Computed values

Task: estimate the DFT-PBEsol result for Mg2SnSiP4 (space group I-4).
Answer: bulk modulus B_0 68 GPa

Task: estimate the MACE-MPA-0 (machine-learned potential) result for Ag1 Mg1 Sr2 (space group Amm2).
Answer: bulk modulus B_0 19 GPa

Q: What does DFT-PBEsol give for RbCsZnO2 (space group I4mm)?
A: The bulk modulus B_0 is 27 GPa.

Q: What does DFT-HSE06 give for Hf1 Si2 V2 Zr1 (space group I4mm)?
A: The bulk modulus B_0 is 171 GPa.

Q: What does DFT-PBEsol give for Cl6 Po1 Rb2 (space group I4/m)?
A: The bulk modulus B_0 is 10 GPa.

Q: What does DFT-HSE06 give for Cu2 Ni1 Pt1 (space group P4/mmm)?
A: The bulk modulus B_0 is 180 GPa.

Q: What does MACE-MPA-0 (machine-learned potential) give for Ba1 Be2 P2 (space group I4/mmm)?
A: The bulk modulus B_0 is 68 GPa.

Task: estimate the DFT-PBEsol result for C1 Cu1 Mg1 Ni2 (space group P4/mmm).
Answer: bulk modulus B_0 178 GPa

Task: estimate the DFT-PBEsol result for In1 Mg2 Rh3 (space group Cmmm).
Answer: bulk modulus B_0 145 GPa

Q: What does DFT-HSE06 give for Ni1 Sb1 Ti1 (space group P4/nmm)?
A: The bulk modulus B_0 is 138 GPa.

Q: What does PET-OMat-S (machine-learned potential) give for Cd5MgS4Te2 (space group P3m1)?
A: The bulk modulus B_0 is 45 GPa.

Task: estimate the DFT-PBEsol result for Rb2MgI2Cl2 (space group I4/mmm).
Answer: bulk modulus B_0 15 GPa

Q: What does PBEsol+D3(BJ) give for Be1 S2 Zn1 (space group P-4m2)?
A: The bulk modulus B_0 is 92 GPa.

Task: estimate the DFT-PBEsol result for CuAgAl2Se2Te2 (space group P1).
Answer: bulk modulus B_0 60 GPa

Q: What does PET-OMat-S (machine-learned potential) give for N1 Nb2 Ti1 (space group P4/nmm)?
A: The bulk modulus B_0 is 191 GPa.

Q: What does SevenNet-0 (machine-learned potential) give for Ba1 Cs1 I1 O6 Sr1 (space group R3)?
A: The bulk modulus B_0 is 50 GPa.

Q: What does DFT-PBEsol give for Ru4Zn2AlGe (space group P4/mmm)?
A: The bulk modulus B_0 is 224 GPa.

Task: estimate the DFT (LDA) result for As3 B1 In3 Sb1 (space group Amm2).
Answer: bulk modulus B_0 65 GPa

Task: estimate the DFT-PBEsol result for Hf3 Ir6 Mg2 Mn1 (space group Immm).
Answer: bulk modulus B_0 211 GPa

Task: estimate the SevenNet-0+D3(BJ) (machine-learned potential) result for Mg2Cd2Se2TeS (space group P1).
Answer: bulk modulus B_0 47 GPa

Q: What does HSEsol give for AgCuAl2 (space group I-4m2)?
A: The bulk modulus B_0 is 108 GPa.

Task: estimate the DFT-PBEsol result for CuGaAl2 (space group Cmcm).
Answer: bulk modulus B_0 90 GPa

Q: What does PET-OMAD-S (machine-learned potential) give for Ba1 Sn16 Sr7 (space group Pm)?
A: The bulk modulus B_0 is 26 GPa.

Task: estimate the MACE-MPA-0 (machine-learned potential) result for Co2 Mo1 Nb1 (space group Cmmm).
Answer: bulk modulus B_0 230 GPa